{"compound": "Ni₅Ga₃", "space_group": "Cmmm", "method": "DFT (PBE)", "remark": "doubtful: it includes the strain energy of another functional's geometry", "formation energy from the elements [eV/atom]": -0.36}
{"compound": "δ-WN", "space_group": "P-6m2", "method": "DFT (PBEsol)", "formation energy from the elements [eV/atom]": -0.30, "measured": "formation enthalpy = -24.5 kJ/mol, or -0.127 eV/atom (δ, WC-type, 298 K)"}
{"compound": "GeTe", "space_group": "P63mc", "method": "PET-OMat-S (machine-learned potential)", "remark": "doubtful: it includes the strain energy of another functional's geometry", "formation energy from the elements [eV/atom]": 0.02, "measured": "GeTe (R3m): formation enthalpy = -33.5 kJ/mol"}
{"compound": "ZrTiInC", "space_group": "P6̄m2", "method": "DFT (r2SCAN)", "formation energy from the elements [eV/atom]": -0.81}
{"compound": "TlGeI3", "space_group": "Pm-3m", "method": "DFT-LDA", "formation energy from the elements [eV/atom]": -0.71}
{"compound": "CsAsF₆", "space_group": "R3̄", "method": "DFT (PBEsol)", "formation energy from the elements [eV/atom]": -2.48}
{"compound": "Co₃NiGe₄", "space_group": "R3", "method": "rSCAN", "remark": "doubtful: it includes the strain energy of another functional's geometry", "formation energy from the elements [eV/atom]": -0.08}
{"compound": "Ge₇Sn", "space_group": "P3m1", "method": "DFT (PBE)", "formation energy from the elements [eV/atom]": 0.04}
{"compound": "MnCuAl₄", "space_group": "I422", "method": "SevenNet-0 (machine-learned potential)", "formation energy from the elements [eV/atom]": -0.23}
{"compound": "Sn₃SeTe₂", "space_group": "I4/mmm", "method": "DFT (PBEsol)", "formation energy from the elements [eV/atom]": -0.32}
{"compound": "Mn₂PbP₂", "space_group": "P6₃/mmc", "method": "DFT-LDA", "remark": "doubtful: it includes the strain energy of another functional's geometry", "formation energy from the elements [eV/atom]": 0.07}
{"compound": "Pb₃ZrNb₂O₉", "space_group": "Pm", "method": "MACE-MPA-0 (machine-learned potential)", "formation energy from the elements [eV/atom]": -2.24}
{"compound": "MgReAs2", "space_group": "R3m", "method": "DFT (PBE)", "formation energy from the elements [eV/atom]": 0.33}
{"compound": "NaBaTiNbO₆", "space_group": "F4̄3m", "method": "WC", "remark": "doubtful: it includes the strain energy of another functional's geometry", "formation energy from the elements [eV/atom]": -2.87}
{"compound": "LiInBr₄", "space_group": "P3m1", "method": "PBE+D3(BJ)", "formation energy from the elements [eV/atom]": -1.00}
{"compound": "InSb", "space_group": "P4/mmm", "system": "started as P4/mmm", "method": "DFT (PBEsol)", "formation energy from the elements [eV/atom]": 0.08, "measured": "InSb (zincblende, F-43m): formation enthalpy = -30.5 kJ/mol (300 K)"}
{"compound": "Sc₂AgCuCl₈", "space_group": "P4̄", "method": "DFT (PBE)", "remark": "doubtful: it includes the strain energy of another functional's geometry", "formation energy from the elements [eV/atom]": -1.51}
{"compound": "MgWO₄", "space_group": "I4₁/amd", "method": "DFT (PBEsol)", "formation energy from the elements [eV/atom]": -2.36, "measured": "MgWO4 (P2/c): formation enthalpy = -345.2 kcal/mol (298 K)"}
{"compound": "AuCuAl₂", "space_group": "P3̄m1", "method": "PET-OMAD-S (machine-learned potential)", "formation energy from the elements [eV/atom]": -0.21}
{"compound": "zinc blende AlAs", "space_group": "F4̄3m", "method": "SCAN", "formation energy from the elements [eV/atom]": -0.60, "measured": "formation enthalpy = -27.8 kcal/mol (298 K)"}
{"compound": "In₄Sb₃As", "space_group": "P3m1", "method": "DFT (PBEsol)", "remark": "doubtful: it includes the strain energy of another functional's geometry", "formation energy from the elements [eV/atom]": -0.05}
{"compound": "TiWO₅", "space_group": "I4mm", "method": "DFT-LDA", "remark": "doubtful: it includes the strain energy of another functional's geometry", "formation energy from the elements [eV/atom]": -2.65}
{"compound": "SnGeSb₄Se₄Te₄", "system": "two-dimensional crystal", "method": "DFT (PBE)", "remark": "doubtful: it includes the strain energy of another functional's geometry", "formation energy from the elements [eV/atom]": -0.15}
{"compound": "TiPtS₂Se₂", "space_group": "P2/m", "method": "r²SCAN+rVV10", "remark": "doubtful: it includes the strain energy of another functional's geometry", "formation energy from the elements [eV/atom]": -0.88}
{"compound": "SnGe₂S₃", "space_group": "I4/mmm", "method": "DFT (r2SCAN)", "remark": "doubtful: it includes the strain energy of another functional's geometry", "formation energy from the elements [eV/atom]": -0.21}
{"compound": "RbNbF₃", "space_group": "Pm3̄m", "method": "DFT (PBE)", "remark": "doubtful: a missing or small moment may come from starting with too little spin, or none", "formation energy from the elements [eV/atom]": -2.07}
{"compound": "NaBiO₃", "space_group": "R3c", "system": "started as Cc", "method": "DFT (r2SCAN)", "formation energy from the elements [eV/atom]": -1.23}
{"compound": "NbSi₂C₃", "space_group": "P3m1", "method": "MACE-MPA-0 (machine-learned potential)", "formation energy from the elements [eV/atom]": -0.04}
{"compound": "YGaAlN₃", "space_group": "Cm", "method": "DFT (PBE)", "formation energy from the elements [eV/atom]": -1.09}
{"compound": "Pb₂HfTiO₆", "space_group": "P4/mmm", "system": "started as Pmmm", "method": "DFT (PBE)", "formation energy from the elements [eV/atom]": -2.39}
{"compound": "TiPt2IrSi4", "space_group": "Pm", "method": "MACE-MPA-0 (machine-learned potential)", "formation energy from the elements [eV/atom]": -0.64}
{"compound": "AuPS4", "space_group": "I-4", "method": "DFT (r2SCAN)", "formation energy from the elements [eV/atom]": -0.10}